{"formula": "aluminium nitride", "case": "vacancy-Sc pair (VN–ScAl), charge +1, atom: Sc with 4 N at 2.02 to 2.88 Å, part of the defect", "xc": "PBEsol ΔSCF on r2SCAN geometries", "remark": "such values missed their lab check, which had only other elements", "core-level Sc 2p binding-energy shift (relative to Sc on Al's site at charge 0) [eV]": 0.73}